Relaxed structures from a DFT study of AlN (F-43m); in tension along [111]

They can include metastable forms, forms that only their symmetry keeps from distorting, and reference structures, such as a clean host or a free molecule. Many lattices were held, and may come from another functional.

The crystal (AlN), relaxed in r2SCAN with its tensile strain held at 1% and its other strains free:
{"group": "R3m", "cell": {"a": 3.084, "c": 7.639}, "sites": [["Al", "3a", 0, 0, 0.0005], ["N", "3a", 0, 0, 0.2495]]}

The crystal (AlN), relaxed in r2SCAN with its tensile strain held at 2.5% and its other strains free:
{"group": "R3m", "cell": {"a": 3.078, "c": 7.753}, "sites": [["Al", "3a", 0, 0, 0.0011], ["N", "3a", 0, 0, 0.2489]]}

The crystal (AlN), relaxed in r2SCAN with its tensile strain held at 5% and its other strains free:
{"group": "R3m", "cell": {"a": 3.071, "c": 7.942}, "sites": [["Al", "3a", 0, 0, 0.0017], ["N", "3a", 0, 0, 0.2483]]}

The crystal (AlN), relaxed in r2SCAN with its tensile strain held at 7.5% and its other strains free:
{"group": "R3m", "cell": {"a": 3.065, "c": 8.131}, "sites": [["Al", "3a", 0, 0, 0.9981], ["N", "3a", 0, 0, 0.7519]]}

The crystal (AlN), relaxed in r2SCAN with its tensile strain held at 10% and its other strains free:
{"group": "R3m", "cell": {"a": 3.061, "c": 8.32}, "sites": [["Al", "3a", 0, 0, 0.9986], ["N", "3a", 0, 0, 0.7514]]}

The crystal (AlN), relaxed in r2SCAN with its tensile strain held at 12.5% and its other strains free:
{"group": "R3m", "cell": {"a": 3.06, "c": 8.509}, "sites": [["Al", "3a", 0, 0, 0.9998], ["N", "3a", 0, 0, 0.7502]]}

The crystal (AlN), relaxed in r2SCAN with its tensile strain held at 17.5% and its other strains free:
{"group": "R3m", "cell": {"a": 3.066, "c": 8.887}, "sites": [["Al", "3a", 0, 0, 0.0055], ["N", "3a", 0, 0, 0.7445]]}

The crystal (AlN), relaxed in r2SCAN with its tensile strain held at 16.25% and its other strains free:
{"group": "R3m", "cell": {"a": 3.063, "c": 8.793}, "sites": [["Al", "3a", 0, 0, 0.0037], ["N", "3a", 0, 0, 0.7463]]}

The crystal (AlN), relaxed in r2SCAN with its tensile strain held at 15% and its other strains free:
{"group": "R3m", "cell": {"a": 3.062, "c": 8.698}, "sites": [["Al", "3a", 0, 0, 0.0022], ["N", "3a", 0, 0, 0.7478]]}

The crystal (AlN), relaxed in PBEsol with its tensile strain held at 1% and its other strains free:
{"group": "R3m", "cell": {"a": 3.091, "c": 7.66}, "sites": [["Al", "3a", 0, 0, 0.0005], ["N", "3a", 0, 0, 0.2495]]}

The crystal (AlN), relaxed in PBEsol with its tensile strain held at 2.5% and its other strains free:
{"group": "R3m", "cell": {"a": 3.085, "c": 7.773}, "sites": [["Al", "3a", 0, 0, 0.0012], ["N", "3a", 0, 0, 0.2488]]}

The crystal (AlN), relaxed in PBEsol with its tensile strain held at 5% and its other strains free:
{"group": "R3m", "cell": {"a": 3.077, "c": 7.963}, "sites": [["Al", "3a", 0, 0, 0.0019], ["N", "3a", 0, 0, 0.2481]]}

The crystal (AlN), relaxed in PBEsol with its tensile strain held at 7.5% and its other strains free:
{"group": "R3m", "cell": {"a": 3.07, "c": 8.153}, "sites": [["Al", "3a", 0, 0, 0.9978], ["N", "3a", 0, 0, 0.7522]]}

The crystal (AlN), relaxed in PBEsol with its tensile strain held at 10% and its other strains free:
{"group": "R3m", "cell": {"a": 3.066, "c": 8.342}, "sites": [["Al", "3a", 0, 0, 0.002], ["N", "3a", 0, 0, 0.248]]}

The crystal (AlN), relaxed in PBEsol with its tensile strain held at 12.5% and its other strains free:
{"group": "R3m", "cell": {"a": 3.064, "c": 8.532}, "sites": [["Al", "3a", 0, 0, 0.9991], ["N", "3a", 0, 0, 0.7509]]}

The crystal (AlN), relaxed in PBEsol with its tensile strain held at 17.5% and its other strains free:
{"group": "R3m", "cell": {"a": 3.07, "c": 8.911}, "sites": [["Al", "3a", 0, 0, 0.0042], ["N", "3a", 0, 0, 0.7458]]}

The crystal (AlN), relaxed in PBEsol with its tensile strain held at 16.25% and its other strains free:
{"group": "R3m", "cell": {"a": 3.067, "c": 8.816}, "sites": [["Al", "3a", 0, 0, 0.9974], ["N", "3a", 0, 0, 0.2526]]}

The crystal (AlN), relaxed in PBEsol with its tensile strain held at 15% and its other strains free:
{"group": "R3m", "cell": {"a": 3.066, "c": 8.721}, "sites": [["Al", "3a", 0, 0, 0.9988], ["N", "3a", 0, 0, 0.2512]]}

The crystal (AlN), relaxed in RPBE with its tensile strain held at 1% and its other strains free:
{"group": "R3m", "cell": {"a": 3.125, "c": 7.742}, "sites": [["Al", "3a", 0, 0, 0.0005], ["N", "3a", 0, 0, 0.2495]]}

The crystal (AlN), relaxed in RPBE with its tensile strain held at 2.5% and its other strains free:
{"group": "R3m", "cell": {"a": 3.119, "c": 7.857}, "sites": [["Al", "3a", 0, 0, 0.999], ["N", "3a", 0, 0, 0.751]]}

The crystal (AlN), relaxed in RPBE with its tensile strain held at 5% and its other strains free:
{"group": "R3m", "cell": {"a": 3.112, "c": 8.049}, "sites": [["Al", "3a", 0, 0, 0.9984], ["N", "3a", 0, 0, 0.7516]]}

The crystal (AlN), relaxed in RPBE with its tensile strain held at 7.5% and its other strains free:
{"group": "R3m", "cell": {"a": 3.106, "c": 8.241}, "sites": [["Al", "3a", 0, 0, 0.9983], ["N", "3a", 0, 0, 0.7517]]}

The crystal (AlN), relaxed in RPBE with its tensile strain held at 10% and its other strains free:
{"group": "R3m", "cell": {"a": 3.103, "c": 8.432}, "sites": [["Al", "3a", 0, 0, 0.001], ["N", "3a", 0, 0, 0.249]]}

The crystal (AlN), relaxed in RPBE with its tensile strain held at 12.5% and its other strains free:
{"group": "R3m", "cell": {"a": 3.102, "c": 8.624}, "sites": [["Al", "3a", 0, 0, 0.0004], ["N", "3a", 0, 0, 0.7496]]}

The crystal (AlN), relaxed in RPBE with its tensile strain held at 15% and its other strains free:
{"group": "R3m", "cell": {"a": 3.104, "c": 8.815}, "sites": [["Al", "3a", 0, 0, 0.997], ["N", "3a", 0, 0, 0.253]]}

The crystal (AlN), relaxed in RPBE with its tensile strain held at 17.5% and its other strains free:
{"group": "R3m", "cell": {"a": 3.109, "c": 9.007}, "sites": [["Al", "3a", 0, 0, 0.007], ["N", "3a", 0, 0, 0.743]]}

The crystal (AlN), relaxed in RPBE with its tensile strain held at 16.25% and its other strains free:
{"group": "R3m", "cell": {"a": 3.106, "c": 8.911}, "sites": [["Al", "3a", 0, 0, 0.005], ["N", "3a", 0, 0, 0.745]]}

The crystal (AlN), relaxed in RPBE with its tensile strain held at 15.62% and its other strains free:
{"group": "R3m", "cell": {"a": 3.105, "c": 8.863}, "sites": [["Al", "3a", 0, 0, 0.0041], ["N", "3a", 0, 0, 0.7459]]}

The crystal (AlN), relaxed in RPBE with its tensile strain held at 13.84% and its other strains free:
{"group": "R3m", "cell": {"a": 3.103, "c": 8.727}, "sites": [["Al", "3a", 0, 0, 0.0019], ["N", "3a", 0, 0, 0.7481]]}
